DFT results

Ge-Ge bond cleavage in Ge(GeH3)(OH)2-GeH3 (a cluster model of germanium) by OH⁻ in aqueous solution (without additional explicit water molecules, etchant 1 mol L⁻¹, associative route) was studied in ωB97M-V/SMD//B3LYP-D4 (remark: this method missed its lab check; with so few waters the separated reactants lie too high, so the etchant seems too reactive), where its electronic energy of the product complex relative to the separated reactants equals -58.8 kJ/mol.